First-principles data

crystal & space group & system & method & d_NN(Bi–O) at q = +2 [Å] & off-centre displacement of the Bi atom at charge +2 [Å] & d_NN(Bi–O) at q = +1 [Å] & off-centre displacement of the Bi atom at charge +1 [Å] & d_NN(Bi–O) at q = 0 [Å] & off-centre displacement of the Bi atom at charge 0 [Å] \\
\hline
MgAl2O4 spinel & Fd-3m & Bi on Al's site & DD-RSH-CAM & 2.03 & 0.01 & 2.15 & 0.01 & 2.25 & 0.00 \\